First-principles data

r2SCAN+rVV10 predicts that Y₃ScIn₄ intermetallic [P4/mmm] has an energy of formation of -0.61 eV per atom.